Computed values

DFT-r2SCAN gives Pd2Ba3Ge4 (space group C2/m, monoclinic) an E_form of -0.72 eV per atom.
DFT-r2SCAN predicts that Pd3Ni4Mo (space group I4/mmm, tetragonal) has a CIELAB lightness L* of 87, a redness (a*) of -1, a CIELAB yellow-blue coordinate b* of 0.00 and a C* (CIELAB color) of 1.
r²SCAN+rVV10 predicts that Ta4SiTe4 (space group Pbam, orthorhombic) has a ħω_p of 0.73 eV, a Fermi velocity v_F (rms) of 2.76 ×10⁵ m/s, a ρ_0λ product of 287 ×10⁻¹⁶ Ω m², a minimum plasma frequency of 0.27 eV, a maximum plasma energy ħω_p of 1.18 eV and a ρλ product along the best axis of 118 ×10⁻¹⁶ Ω m².
DFT-r2SCAN gives Tl4KF5 (space group I4/m, tetragonal) an energy above the ground-state hull of 37 meV/atom, an E_coh per atom of 3.41 eV per atom, a mass density of 7.40 g/cm³ and a ΔE_f with SOC of -1.985 eV per atom.
r²SCAN+rVV10 predicts that Ca3PI3 (space group I4132, cubic) has an electron density-of-states effective mass of 0.99 m_e, a N_C (300 K) of 2.5e+19 cm⁻³, a CB1–CB2 separation of 0.00 eV, a hole effective mass of 11 m_e, a valence-band density-of-states effective mass of 8.7 m_e and an effective density of states in the valence band at 300 K of 6.4e+20 cm⁻³.
DFT-r2SCAN predicts that Mn6ScP4 (space group P-6m2, hexagonal) has a cell volume per atom of 13.0 Å3/atom.
DFT-r2SCAN gives Ti6NS2 (space group C2/m, monoclinic) a PDOS(E_F) of titanium 3d orbitals per eV per atom of Ti of 0.84, a PDOS(E_F) of nitrogen 2p orbitals per eV per atom of N of 0.039 and a PDOS(E_F) of sulfur 3p orbitals per eV per atom of S of 0.063.
r²SCAN shifted to the HSE06 gap predicts that VAgF6 (space group C2/m, monoclinic) has a refractive index at 589 nm at 20° to the c axis of 2.31, a refractive index along the b axis at 589 nm of 2.63 and a refractive index at 589 nm for light polarized at 47° to a of 2.63.
DFT-r2SCAN predicts that Ag4Ti3 (space group I4/mmm, tetragonal) has a shear modulus of elasticity of 49.4 GPa, an E-modulus of 131 GPa, a Poisson's ratio σ of 0.33, a mass density of 8.08 g/cm³, a bulk modulus of 125 GPa and a universal elastic anisotropy index of 2.9.
DFT-r2SCAN gives CuY2Ca (space group P4/mmm, tetragonal) an electronic density of states at the Fermi level N(E_F) of 0.87 per eV per atom.
DFT-r2SCAN gives Pt2Mg3Y (space group C2/m, monoclinic) a number of electrons in occupied 4d states per Y atom of 2.2, a barycentre of the filled part of the Y 4d band referenced to the Fermi energy of -2.73 eV, a number of electrons in occupied 5d states per Pt atom of 9.3 and a barycentre of the filled part of the Pt 5d band referenced to the Fermi energy of -3.46 eV.
DFT-HSE06 gives V2LiO4 (space group R-3m, rhombohedral) a magnitude of the largest V magnetic moment within atomic spheres of 1.36 μB.
DFT-HSE06 gives UK2Rb3S6 (space group C2/m, monoclinic) a calculated min. direct gap of 0.30 eV.
DFT-HSE06 predicts that α-AgVO3 (space group C2/c) has a calculated min. direct gap of 3.35 eV and a calculated electronic band gap E_g with SOC included of 3.09 eV.
DFT-r2SCAN predicts that SnAu2Ba2 (space group Immm, orthorhombic) has an E_form of -0.80 eV per atom.
DFT-r2SCAN gives Al3Ru2NiZr2Hf (space group Amm2, orthorhombic) an avg. Bader vol. (Hf) of 14.0 Å3, an avg. Bader vol. (Zr) of 13.9 Å3, an avg. Bader vol. (Ni) of 24.6 Å3, an avg. Bader vol. (Ru) of 25.7 Å3 and an avg. Bader vol. (Al) of 10.3 Å3.
DFT-r2SCAN predicts that Al2InY (space group P4/mmm, tetragonal) has a R at λ = 450 nm of 67 %, a R at λ = 550 nm of 69 %, a R at λ = 633 nm of 64 % and a R at λ = 650 nm of 63 %.
DFT-r2SCAN gives AgAuZn5 (space group P4/mmm) a λ_dip (reflectance) of 690 nm and a reflectivity at the dip wavelength of 79 %.
DFT-r2SCAN gives Ga3Ir2Sr3 (space group Cmcm, orthorhombic) a shortest Ir–Ga bond length of 2.51 Å, a shortest Sr–Ga bond length of 3.13 Å and a shortest Sr–Ir bond length of 3.25 Å.
DFT-r2SCAN gives PdZr6C4 (space group Cmcm, orthorhombic) an avg. Bader vol. (Zr) of 13.4 Å3, an avg. Bader vol. (Pd) of 26.5 Å3 and an avg. Bader vol. (C) of 15.1 Å3.
DFT-r2SCAN gives Ga3Zn2Ca (space group P6/mmm, hexagonal) an ε_2 at 0.5 eV excluding the intraband (Drude) term of 91, an ε_2 at 0.75 eV excluding the intraband (Drude) term of 49, an ε_2 at 1 eV excluding the intraband (Drude) term of 34, an ε_2 at 1.25 eV excluding the intraband (Drude) term of 27, an ε_2 at 1.5 eV excluding the intraband (Drude) term of 23 and an ε_2 at 2 eV excluding the intraband (Drude) term of 21.
DFT-r2SCAN predicts that Al3Ga4ZnLa2 (space group P-4m2, tetragonal) has an electric field gradient V_zz at La of 4.13 ×10²¹ V/m², an asymmetry parameter of the electric field gradient at La of 0.23, an unsigned quadrupole coupling constant (QCC) of La of 20.6 MHz, a highest La NQR frequency of 4.38 MHz, an electric field gradient V_zz at Zn of -3.11 ×10²¹ V/m² and an asymmetry parameter of the electric field gradient at Zn of 0.00.
DFT-r2SCAN gives LiPdF4 (space group P21/c) a hole effective mass along [010] of 9.6 m_e and a hole mass 8° off the c-axis of 23 m_e.
r²SCAN+rVV10 predicts that SnSrSb2 (space group I4/mcm, tetragonal) has an ε_2 at 0.5 eV excluding the intraband (Drude) term of 0.75, an ε_2 at 0.75 eV excluding the intraband (Drude) term of 2.3, an ε_2 at 1 eV excluding the intraband (Drude) term of 5.8, an ε_2 at 1.25 eV excluding the intraband (Drude) term of 10, an ε_2 at 1.5 eV excluding the intraband (Drude) term of 12 and an ε_2 at 2 eV excluding the intraband (Drude) term of 21.